Computed values

We ran rSCAN on IrNbSi (Pnma, no. 62) (keeping the ZrIrSi lattice) and found that its N(E) within ~0.4 eV of EF is 0.411 states/eV per atom.